Formula  Symmetry  Method  Magnetic moment [μB/atom]
CsAuHg  P21/c  r²SCAN  0.0
barium copper oxide (Ba4CuO4)  Cmcm, orthorhombic  r²SCAN  0.0
Ca5GeP2  Pnma, orthorhombic  r²SCAN  0.0
K2SrTc2O5F2  I4/mmm  r²SCAN  0.0
strontium lanthanum cobalt oxide (Sr2LaCoO5)  P4/nmm, tetragonal  r²SCAN+U  0.0
strontium tungsten phosphide (Sr3WP4)  Pnma, orthorhombic  r²SCAN  0.0
LiAc2AgAs2Te  R3m, rhombohedral  r²SCAN+rVV10  0.0
Zn3O2(CO3)  P21  r²SCAN+rVV10  0.0